crystal & space group & case & functional & remark & Fermi-contact hyperfine coupling a for silicon-29 [MHz] & A_dip(²⁹Si) (A∥ = A_iso + 2A_dip) [MHz] \\
\hline
silicon & - & Ir interstitial, charge 0, spin 1/2, about Cs symmetry, nucleus: Si with 4 Si at 2.35 to 2.36 Å, 8.12 Å from the atom with the most spin, mean of 2 alike & PBEsol on HSE06 geometries & the isotropic part lacks core polarization & -13.6 & -1.36 \\
c-indium oxide & - & pair made of substitutional N on the O site and substitutional Si on the In site, charge +3, spin 1/2, on the In site with 6 O at a mean 2.19 Å, about C1 symmetry, nucleus: Si with 4 O at 1.73 to 1.82 Å and 1 N at 1.79 Å, part of the defect, 1.79 Å from the atom with the most spin & DD-PBE0 on HSE06 geometries & the isotropic part lacks core polarization & 32.6 & -0.18 \\
beta-silicon carbide & - & carbon–silicon divacancy, 3C polytype, charge +1, spin 3/2, about C3v symmetry, nucleus: Si with 3 C at 1.86 to 1.87 Å, 3.78 Å from the atom with the most spin, mean of 3 alike & HSE06 hybrid DFT & a state with opposed spins is lower; not HSE06's ground state; the isotropic part lacks core polarization & -1.26 & -0.33 \\
beta-silicon nitride & #176 & pair made of a Si antisite on the N site and a N-site vacancy, charge +1, spin 1/2, on the N site with 3 Si at a mean 1.73 Å and the N site with 3 Si at a mean 1.74 Å, about C1 symmetry, nucleus: Si with 3 N at 1.73 Å, with the most spin & HSE06 hybrid DFT & the isotropic part lacks core polarization & -437 & -34.7 \\
HfSiO4 & I41/amd & interstitial H next to interstitial H, charge -1, spin 1/2, about C2 symmetry, nucleus: Si with 2 H at 1.58 Å and 4 O at 1.70 to 1.74 Å, 1.58 Å from the atom with the most spin & HSE06 hybrid DFT & this charge is never the stable one; the isotropic part lacks core polarization & 30.8 & -13.5 \\
alpha-quartz SiO2 & P3221 & interstitial H next to interstitial O, charge 0, spin 1/2, about C1 symmetry, nucleus: Si with 5 O at 1.63 to 1.95 Å, 1.95 Å from the atom with the most spin & HSE06 hybrid DFT & the isotropic part lacks core polarization & 23.6 & -0.76 \\
zinc-blende SiGe & F-43m & vacancy of Ge next to interstitial F, an ordered alloy, charge -1, spin 1, about Cs symmetry, nucleus: Si with 4 Ge at 2.40 to 2.42 Å, 2.42 Å from the atom with the most spin, mean of 2 alike, the higher in isotropic coupling's size of 2 such & r2SCAN on HSE06 geometries & the isotropic part lacks core polarization & -14.4 & -2.67 \\
disilicon dinitride oxide & #36 & pair made of a N-site vacancy and a H interstitial, charge -1, spin 1/2, about C1 symmetry, nucleus: Si with 1 O at 1.63 Å and 3 N at 1.72 to 1.73 Å, 3.13 Å from the atom with the most spin & DD-PBE0 on HSE06 geometries & this charge is never the stable one; the isotropic part lacks core polarization & -46.3 & -2.89 \\
baddeleyite (zirconia) & - & substitutional Si on the Zr site, charge -1, spin 1/2, about C1 symmetry, nucleus: Si with 3 O at 1.66 to 1.69 Å, part of the defect and with the most spin & PBEsol on HSE06 geometries & the isotropic part lacks core polarization & -1504 & -53.3 \\